We ran HSE on trigonal Sc₂InN₃ [P-3m1] and found that its calculated energy band gap is 2.2 eV.